Calculated properties

Within DD-PBE0 on HSE06 geometries, Tc at an interstitial site (Tcᵢ) in Si (charge state -1, S = 1, approximately Td symmetry) (remark: sensitive to the k-mesh) is found to have a total spin population on the Si atoms of 1.27 electrons and a total spin population on the Tc atoms of 0.72 electrons.